Within r²SCAN+rVV10, monoclinic VRbS2 (C2/c, no. 15) is found to have a volumetric mass density of 3.06 g cm⁻³, a decomposition energy (negative if stable) of 72 meV per atom and a cohesive energy of 4.29 eV/atom. hexagonal Laves phase Be2V was studied in r2SCAN, where its rigidity modulus equals 135.2 GPa and its elastic modulus equals 314 GPa. Experiment gives Sn2Cs2O3 (orthorhombic, Pnma) a density of 4.84 g/cm³. rhombohedral Sn2Cs2O3 (R-3m, no. 166) was studied in r²SCAN+rVV10, where its volumetric mass density equals 5.16 g cm⁻³, its decomposition energy (negative if stable) equals 16 meV per atom and its cohesive energy equals 4.05 eV/atom. tetragonal CrBiO4 (I41/a, no. 88) (substrate: LaAlO3(001)) was studied in r²SCAN+U, where its misfit strain for the best simple match to cubic LaAlO3(001) equals 5.2 %, its ε_misfit (best symmetry-preserving match, cubic LaAlO3(001)) equals 5.2 %, its in-plane strain ε at the best symmetry-conserving simple match to a cubic LaAlO3(001) substrate equals 5.2 % and its minimum commensurate cell area A_min for epitaxy on cubic LaAlO3(001) within 2% strain equals 129 Å².